Simulation summary

RPBE on rescaled r2SCAN geometries gives cleavage through a sheet of Pd on Ir sites in the (111) plane of Ir [Fm-3m] (3.91 Pd per nm² or 1 per 4 primitive cells of the plane, neutral cell, cut between atomic planes 2.22 Å apart) (remark: the same calculation in r2SCAN missed its lab check) an E_seg per Pd atom (bulk → relaxed cleavage surface, negative values weaken cohesion) of -0.54 eV and a relative change in relaxed work of separation with respect to the pure crystal of -8.0 %.